First-principles data

Task: estimate the r2SCAN meta-GGA result for Rb4KMg3F12 (space group Im-3m, #229).
Answer: V/N 15 Å^3/atom

Task: estimate the r2SCAN+rVV10 result for NaGaPaCl6 (space group P-31c).
Answer: V/N 29 Å^3/atom

Q: What does r2SCAN meta-GGA give for ScMgAuZn (space group F-43m)?
A: The V/N is 18 Å^3/atom.

Task: estimate the r2SCAN+rVV10 result for CuCd2Cl6 (space group C2/m, #12).
Answer: V/N 23 Å^3/atom